Experiment gives MnSO4 (α, Cmcm) a density of 3.46 g/cm³ (X-ray density, from lattice constants). At the r2SCAN+U level, manganese(II) sulfate (#20) shows a D_calc of 3.21 g/cc and a formation energy ΔEcp relative to the most competing phases of 60 meV per atom.

According to DFT (r2SCAN), NaBa2VO5 (#108) has an average volume per atom of 17.3 Å^3/atom.

According to DFT-PBE, KAuTe (#194) has a D_calc of 6.13 g/cc, a formation energy ΔEcp relative to the most competing phases of -59 meV per atom, a cohesive energy of 2.79 eV atom⁻¹ and a DOS at the Fermi level of 0.034 per eV per atom.

At the HSE06+D3 level, thallium(I) chloride (#167) shows a magnetic moment of 0.00 μB per atom.